First-principles data

With r2SCAN+rVV10, we obtain for K2O3Sn2 (I2_13) a net magnetic moment of 0.00 μB/atom.
With r2SCAN meta-GGA, we obtain for Be2CdSe3 (Cc) a net magnetic moment of 0.00 μB/atom.
With HSE06 hybrid DFT, we obtain for Nb3O6Ti (R-3) a calculated band gap of 1.36 eV.
With HSE06 hybrid DFT, we obtain for Li4P2O8·4H2O (P21/c) a calculated band gap of 6.37 eV.